{"formula": "CsSiS3", "sg": "P-1", "xc": "PBEsol", "effective mass of electrons [m_e]": 0.88}
{"formula": "Al3Rh3NiPd2Zn3", "sg": "No. 44", "xc": "PBEsol", "calculated density [g/cm³]": 9.053, "mean NN distance [angstrom]": 2.539, "unit cell dimension a [angstrom]": 4.215, "b [angstrom]": 12.64, "c [angstrom]": 5.901, "average distance from Pd to its 8 nearest neighbors [angstrom]": 2.597}
{"formula": "Sn4CdPbS2Te4", "sg": "No. 8", "xc": "PBEsol", "mean distance between the Cd site and its first-shell neighbors [angstrom]": 2.698}
{"formula": "Ta2Pt3", "sg": "No. 139", "xc": "PET-OMat-S (machine-learned potential)", "formation enthalpy [eV per atom]": -0.62}